First-principles data

| compound | symmetry | theory | bulk elastic modulus [GPa] |
|---|---|---|---|
| CsUF6 | R-3 | r2SCAN+U | 14 |
| CaLaIr2Ga | Imm2 | r2SCAN | 105 |